We ran HSE06+D3 on an atomically thin sheet of NbOBr2 (C2) (2 layers) and found that its average nearest-neighbor distance ⟨dNN⟩ is 2.206 Å, its vertical height h between the lowest and highest atoms is 11.13 Å and its average layer spacing d_avg is 6.959 Å.
We ran HISS on K3H2Cl (P-3m1) and found that its bulk modulus B0 is 15 GPa.